Simulation summary

MACE-MPA-0 (machine-learned potential) run on tetragonal Ca2 Cd2 O3 S1 in P4/mmm, No. 123 finished: lowest optical phonon at the zone centre (negative if imaginary) = -109.0 cm⁻¹
PET-MAD-S 1.6 (machine-learned potential) run on trigonal Mg6 Se1 Te5 in P-3m1, No. 164 finished: lowest optical phonon at the zone centre (negative if imaginary) = 39.27 cm⁻¹
PET-OMat-S (machine-learned potential) run on orthorhombic Co1 Fe5 Mn2 in Amm2, No. 38 finished: lowest optical phonon at the zone centre (negative if imaginary) = 156.9 cm⁻¹
r²SCAN run on monoclinic ordered Al0.5In0.5N in Cm, No. 8 finished: lowest optical phonon at the zone centre (negative if imaginary) = 96.83 cm⁻¹, mean electronic relative permittivity = 5.564, long-wavelength refractive index (mean over directions) = 2.359
PBE+D3 run on trigonal ordered CdSe0.5Te0.5 in P3m1, No. 156 finished: lowest optical phonon at the zone centre (negative if imaginary) = 29.04 cm⁻¹
PET-OMat-S (machine-learned potential) run on trigonal Pb6 S2 Se1 Te3 in P31m, No. 157 finished: lowest optical phonon at the zone centre (negative if imaginary) = -40.62 cm⁻¹
r2SCAN+rVV10 run on Pb3MgO4 in P4/mmm finished: lowest optical phonon at the zone centre (negative if imaginary) = -380.7 cm⁻¹
PET-MAD-S 1.6 (machine-learned potential) run on tetragonal Cu1 F1 Ge1 P1 in P4/mmm, No. 123 finished: lowest optical phonon at the zone centre (negative if imaginary) = -199.9 cm⁻¹